Fe3Co4Zn (R-3m) / r2SCAN / formation energy: -0.16 eV per atom
La₂WMoN₆ (R3), neutral V_N, N-rich / r2SCAN / formation energy: 1.32 eV
Li₂Ga₂TiGeO₈ (R3) / r2SCAN / volume: 12.7 Å³ per atom
Cu₂InO₄ (I4₁/a) / r²SCAN+U+rVV10 / computed least direct gap: 0.55 eV
Zr3Ga2Ge3Te (Pmmn), (001) surface / r2SCAN / work function: 4.73 eV
Mg₅RhPd₅Bi (Pmmm) / r2SCAN / volume: 16.4 Å³ per atom
Na₂Cu₂MgZnTe₄ (Pm) / HSE06 with spin-orbit coupling / excess of the least direct gap over the band gap by HSE06 with spin-orbit coupling: 0.00 eV / narrowing of HSE06's band gap by spin-orbit coupling: 0.22 eV
KSc₃Ta₂W₂O₁₆ (P2/c), (100) slab / HSE06, as a correction to r²SCAN / ionisation energy by HSE06: 4.34 eV / electron affinity by HSE06: -0.61 eV
La₈Ta₇PO₃₂ (P1) / r²SCANh / computed band gap: 4.56 eV
Ti₄N₅ (P-1) / r2SCAN / volume: 10.2 Å³ per atom
CaAl₃SiN₅ (P2₁), (100) slab / r2SCAN / ionization energy: 4.21 eV
Ga2Ti2O7 (P21/c) / HSE06 / magnetic moment: 0.00 μB per atom
zinc blende mercury(II) sulfide / r²SCAN+rVV10 / density: 7.54 g/cm³ / energy above competing phases: 42 meV/atom / cohesive energy: 2.11 eV/atom / states at Fermi level: 0.00 per eV per atom; vs measured: density = 7.7 g/cm³ (metacinnabar (α', cubic)), cohesive energy = 95 kcal/mol (four-coordinate structure)
Ir5Al8 (Pm-3m) / r2SCAN / bulk modulus: 180 GPa
AlTi₂TaN₄ (P6₃/mmc), (10-12) slab / PBEsol / work function: 3.68 eV
Nb₂MoO₆(SO₄)₂ (R-3), (0001) slab / band alignment in G0W0 (on r²SCAN's bands) / ionisation energy by G0W0: 10.98 eV / electron affinity by G0W0: 7.72 eV
CsSrRu₃IrAs₄ (Pmm2) / r2SCAN / formation energy: -0.66 eV per atom
BaIr₄Bi₁₂ (Im-3) / r²SCAN+rVV10 / volume: 27.6 Å³ per atom
disodium diselenide (P6₃/mmc), (10-11) slab / r²SCAN+rVV10 / surface energy: 0.44 J/m²
Ni₃Cu₂ (C2/m) / PBEsol / volume: 10.7 Å³ per atom
Ti₇TaC₈ (Fm-3m) / r2SCAN / density: 6.19 g/cm³ / energy above competing phases: -2 meV/atom / cohesive energy: 7.32 eV/atom / states at Fermi level: 0.17 per eV per atom
Ti₄Nb₂HgB₁₀O₂ (P-6m2) / r2SCAN / cohesive energy: 6.46 eV/atom / states at Fermi level: 0.189 per eV per atom
Zr₂AgH₃ (P4/nmm), (001) slab / RPBE (remark: on (001), nearest to Zr) / barrier to splitting adsorbed N2 in RPBE: 2.08 eV / energy of N2's fragments side by side in RPBE: -1.23 eV
Rb₂GeO₃ (Cmc2₁) / HISS / computed band gap by HISS: 5.53 eV / computed excess of the least direct gap over the band gap by HISS: 0.11 eV
RbAgHfTe2S (P21/m), (10-1) surface / r2SCAN / ionization energy: 1.78 eV
BaYHO2 (P3221) / r2SCAN / density: 5.20 g/cm³ / energy above competing phases: 37 meV/atom / cohesive energy: 5.50 eV/atom
BaO₃ (P-42₁m), (201) slab / r²SCAN+rVV10 (remark: may be polar) / surface energy: 0.85 J/m²
Ba₂Pd₃ (Cmce) / r2SCAN / magnetic moment: 0.00 μB per atom
dimagnesium tricarbide (C2/m), (20-1) slab / the study of adsorption in HSE06+D4 (starting from r²SCAN's structures) / adsorption energy of O by HSE06+D4: 0.17 eV / adsorption energy of S by HSE06+D4: -0.90 eV / adsorption energy of O less that of S by HSE06+D4: 1.07 eV
HgCd₂ZnSe₄ (I-42m) / HSE06 / formation energy: -0.67 eV per atom
ScCu₂As₂ (P-3m1) / r²SCAN+rVV10 / formation energy: -0.64 eV per atom
Mg2ZrSn2Se8 (P212121), interstitial Cu / r2SCAN (remark: may include the filling of a band) / binding energy of one added Cu atom: 0.12 eV